{"formula": "monoclinic Sc₂Rh₉Zn₉", "sg": "C2/m, #12", "xc": "DFT (r2SCAN)", "magnetization M [μB per atom]": 0.0}
{"formula": "LaCuO3", "sg": "Pm-3m", "xc": "hybrid DFT (HSE06)", "magnetization M [μB per atom]": 0.0}
{"formula": "Mg2VPt3", "sg": "P4/mmm", "xc": "DFT (r2SCAN)", "magnetization M [μB per atom]": 0.0}
{"formula": "rhombohedral BiAlO3", "sg": "R3c", "xc": "DFT-PBE", "magnetization M [μB per atom]": 0.0}
{"formula": "tetragonal CsLi₂I₃", "sg": "P4̄m2, #115", "xc": "DFT (r2SCAN)", "magnetization M [μB per atom]": 0.0}
{"formula": "monoclinic Tl₄Ag₂Se₃", "sg": "C2/m, #12", "xc": "DFT (r2SCAN)", "magnetization M [μB per atom]": 0.0}
{"formula": "tetragonal Mn₂Co₂C", "sg": "P4/mmm, #123", "xc": "DFT (r2SCAN)", "magnetization M [μB per atom]": 0.9}
{"formula": "cubic double perovskite Ba₂YNbO₆", "xc": "DFT (r2SCAN)", "magnetization M [μB per atom]": 0.0}
{"formula": "rhombohedral RbEuS₂", "sg": "R3̄m, #166", "xc": "r²SCAN+rVV10", "remark": "the magnetic order is undecided", "magnetization M [μB per atom]": 1.5}
{"formula": "orthorhombic Cs₃LaBi₂", "sg": "Ibam, #72", "xc": "r²SCAN+rVV10", "magnetization M [μB per atom]": 0.0}
{"formula": "rhombohedral Ra₂PbTeO₆", "sg": "R3̄, #148", "xc": "DFT (r2SCAN)", "magnetization M [μB per atom]": 0.0}
{"formula": "tetragonal Ba₂ScOsO₆", "sg": "P4/mmm, #123", "xc": "DFT (r2SCAN)", "magnetization M [μB per atom]": 0.0}
{"formula": "tetragonal CsSr₂TaNb₂O₈S₂", "sg": "P4/mmm, #123", "xc": "DFT-PBE", "magnetization M [μB per atom]": 0.0}
{"formula": "orthorhombic KPd₄P₂", "sg": "Cmmm, #65", "xc": "r²SCAN+rVV10", "magnetization M [μB per atom]": 0.0}
{"formula": "rhombohedral KLi₆SbO₆", "sg": "R3̄m, #166", "xc": "DFT-PBE", "magnetization M [μB per atom]": 0.0}
{"formula": "LaAuO", "sg": "P4/nmm", "xc": "DFT-PBE", "magnetization M [μB per atom]": 0.0}
{"formula": "K2Nb3Cl9", "sg": "C2/m", "xc": "r²SCAN+rVV10", "magnetization M [μB per atom]": 0.0}
{"formula": "hexagonal CuSc₃SiS₇", "sg": "P6₃, #173", "xc": "r²SCANh", "magnetization M [μB per atom]": 0.0}
{"formula": "BaCdCl4", "sg": "I41/a", "xc": "r²SCAN+rVV10", "magnetization M [μB per atom]": 0.0}
{"formula": "hexagonal CsTlV₂F₆", "sg": "P6̄m2, #187", "xc": "r²SCAN+U", "magnetization M [μB per atom]": 0.0}
{"formula": "rhombohedral NbVBr₆", "sg": "R3̄, #148", "xc": "r²SCAN+U", "magnetization M [μB per atom]": 0.0}
{"formula": "orthorhombic AlCl₂F", "sg": "Immm, #71", "xc": "r²SCAN+rVV10", "magnetization M [μB per atom]": 0.0}
{"formula": "rhombohedral Li₆YSb₃", "sg": "R3̄m, #166", "xc": "r²SCAN+rVV10", "magnetization M [μB per atom]": 0.0}
{"formula": "hexagonal YN", "sg": "P6₃/mmc, #194", "xc": "DFT-PBE", "magnetization M [μB per atom]": 0.0}